LDA predicts that hexagonal MoNb$_{3}$N$_{4}$ (P$\bar{6}$m2) (+1.5% equibiaxial strain in (0001)) has a density of states within about 0.2 eV of the Fermi level of 0.299 states/eV per atom.
HSEsol predicts that triclinic C$_{13}$H$_{6}$Se$_{12}$ (P$\bar{1}$) has a calculated smallest direct gap of 1.494 eV.
DD-r²SCANH predicts that tetragonal TlLi$_{2}$AsS$_{4}$ (I$\bar{4}$2m) (under biaxial strain of +1.5% in the (100) plane, other dimensions fixed) has an onset of strong absorption (10 per μm) of 4.259 eV, a reflectance at 589 nm of 16.13 %, a refractive index at 589 nm of 2.342, an extinction coefficient at 589 nm of 0.000, a refractive index at 193 nm of 2.490 and an extinction coefficient at 193 nm of 1.414.
r2SCAN predicts that tetragonal Sn$_{2}$ZnBeAs$_{4}$ (I$\bar{4}$2m) has a hole mass (harmonic mean over directions) of 0.114 m_e and a median energy of the optical transitions of 3.780 eV.
PBEsol gives rhombohedral TiIn$_{2}$CoO$_{6}$ (R3) (remark: doubtful: the gap is so narrow that the bands may be inverted) a hole mass (harmonic mean over directions) of 4.523 m_e.
HSE06+D3 gives hexagonal SbSeCl (P6$_{3}$mc) a bulk modulus of 19 GPa.
BEEF-vdW gives rhombohedral Pd$_{4}$SrO$_{8}$ (R$\bar{3}$m) (-1.5% equibiaxial strain in (0001)) a volume of 15.5 Å³/atom.
LDA gives tetragonal Lu$_{2}$Sr$_{2}$O$_{5}$ (P4/mmm) a calculated smallest direct gap of 2.094 eV.
r²SCAN+D3(BJ) gives triclinic C$_{6}$H$_{8}$Cl$_{6}$Cu$_{2}$N$_{4}$ (P$\bar{1}$) (-0.8% equibiaxial strain in (001)) (remark: not the ground state; doubtful) an electron effective mass of 2.85 m_e.
HSE06 gives trigonal Mg$_{4}$Pb$_{2}$SSe$_{5}$ (P3m1) (lattice parameters set to Pb$_{2}$Cd$_{4}$SSe$_{5}$ values) a calculated band gap of 1.66 eV.
PBEsol gives Sr2VNbO6 (C2/m) (spins alternating (010) planes) a magnetic moment of 0.00 μB/atom.
PET-OMat-S (machine-learned potential) predicts that orthorhombic Ti$_{2}$BN (Cmcm) (uniaxial [010] strain of +1.5%) has a volume of 10.3 Å³/atom.
HSE12 gives orthorhombic Al$_{7}$Pt$_{5}$ (Amm2) a calculated band gap of 0.00 eV.
PBEsol gives Br₂ILi (P6₃/mmc) (remark: doubtful) a mean electronic relative permittivity of 5.131 and a long-wavelength refractive index (mean over directions) of 2.265.
r2SCAN predicts that hexagonal Ga$_{6}$FeGe$_{2}$ (P$\bar{6}$2m) has a formation energy of 0.15 eV/atom.
TM gives tetragonal ZnCd$_{6}$MgS$_{8}$ (P$\bar{4}$2m) an electron effective mass of 0.16 m_e.
PBEsol predicts that Co2Pt2Ni3 (R3m) has a volume of 12.1 Å³/atom.
PET-OMat-S (machine-learned potential) predicts that chalcopyrite cadmium tin arsenide (I$\bar{4}$2d) (-1.5% equibiaxial strain in (110)) has a volume of 29.1 Å³/atom.
r2SCAN predicts that trigonal AlGaNSb (P3m1) (remark: doubtful) has a mean Fermi velocity of 8.834 10⁵ m/s.
PET-OMat-S (machine-learned potential) gives CaTiMnP2 (I-4m2) (remark: doubtful: it relaxed to a cell whose proportions differ from the given one's by over 8%; without LO-TO splitting) a highest zone-center phonon of 392 cm-1.
HSE06 predicts that Ni8B3C (P422) (+2.4% biaxial strain in the (110) plane) has a volume of 8.7 Å³/atom.
MACE-MPA-0 (machine-learned potential) gives trigonal Be$_{5}$Cd$_{3}$S$_{4}$Se$_{4}$ (P3m1) an elastic constant C44 of 8.30 GPa, a Poisson's ratio (Hill average) of 0.374, a longitudinal speed of sound in a polycrystal of 4.540 km/s, a transverse speed of sound in a polycrystal of 2.034 km/s and an elastic Debye temperature of 251.7 K.
LDA gives monoclinic SiCP$_{2}$ (P2$_{1}$) (remark: doubtful: it includes the strain energy of another functional's geometry) an energy relative to the Pmn21 order of 24.48 meV/atom.
HSE06 gives MgSn2I6 (C2/m) an electron effective mass of 0.42 m_e.
PBEsol predicts that tetragonal ZnSr$_{4}$ (I4/mmm) has an elastic constant C33 of 27.72 GPa, an elastic constant C44 of 12.73 GPa, a Poisson's ratio (Hill average) of 0.224, a longitudinal speed of sound in a polycrystal of 3.100 km/s, a transverse speed of sound in a polycrystal of 1.849 km/s and an elastic Debye temperature of 175.6 K.
HSE06 gives tetragonal Ba$_{2}$RbCsP$_{2}$ (P$\bar{4}$m2) a hole mass (harmonic mean over directions) of 1.040 m_e.
HSE06 predicts that monoclinic GaAgMg$_{2}$SeS$_{3}$ (Cm) has a calculated band gap of 3.06 eV.
r²SCAN+D3(BJ)-ATM predicts that orthorhombic C$_{3}$H$_{20}$N$_{4}$O$_{10}$ (Fmm2) (pressure: 2 GPa) has an electron effective mass of 0.63 m_e.
PBEsol+SOC gives rhombohedral RuNa$_{2}$Br$_{6}$ (R$\bar{3}$) a largest spin moment on one atom of 1.321 μB and a largest orbital moment on one atom, in size of 0.247 μB.
PBEsol+D3(BJ) predicts that trigonal Sn$_{2}$CaS$_{3}$ (P$\bar{3}$m1) (pressure: 4.5 GPa) (remark: doubtful: the gap is so narrow that the bands may be crossed or inverted) has a calculated smallest direct gap of 0.048 eV.
HSE06 gives cubic Fe$_{3}$Si (triiron silicide) (Fm$\bar{3}$m) (uniaxial [001] strain of +2.4%) a magnetic moment of 1.99 μB/atom. In the lab, unstrained Fe3Si (D0_3, Fm-3m) shows a saturation moment per atom of 1.15 μB (polycrystal, 300 K, MPMS magnetometry).
LDA gives Cd4STe3 (P-43m) (on the lattice of Hg4STe3) a hole mass (harmonic mean over directions) of 0.123 m_e.